Computed values

r²SCAN predicts that La2AgSn8 in P4/mmm has a minimum silver–tin bond distance d_min of 2.94 Å and a minimum lanthanum–tin bond distance d_min of 3.33 Å.

r²SCAN predicts that Ba2Zn17 in R-3m has an ε2^inter(3 eV) of 12 and an ε2^inter(5 eV) of 3.6.

r²SCAN gives Ba4AgAu3 in Pmm2 a resistivity–mean free path product along the worst axis of 32.7 ×10⁻¹⁶ Ω m².

r²SCAN+U predicts that MgFe4P12O36 in P1 has a Bader partial charge averaged over Mg sites of 1.78 e, a Bader partial charge averaged over Fe sites of 1.87 e, a Bader partial charge averaged over P sites of 3.89 e and a Bader partial charge averaged over O sites of -1.55 e.

r²SCAN predicts that La2Au2SnSi in P3m1 has an average imaginary part of the interband relative permittivity (800–2500 nm) of 28.

r²SCAN+rVV10 shifted to the HSE06 gap gives NaRuCl5 in C2/c a n(589 nm) at 33° from the a axis of 2.35, a refractive index n for 589 nm light polarised at 49° to the c axis of 2.46 and a refractive index along the b axis at 589 nm of 3.00.

r²SCAN predicts that Na2LiAu3 in P6_3/mmc has a mean Bader atomic volume of sodium of 9.5 Å3, a mean Bader atomic volume of lithium of 3.6 Å3 and a mean Bader atomic volume of gold of 30.9 Å3.

r²SCAN shifted to the HSE06 gap predicts that β-tellurium trioxide has a long-wavelength refractive index of 2.07, a clamped-ion dielectric permittivity ε(∞) of 4.28, a refractive index n (λ = 589 nm) of 2.14, a birefringence in the long-wavelength limit of 0.023, a birefringence at a wavelength of 589 nm of 0.039 and a νd of 19.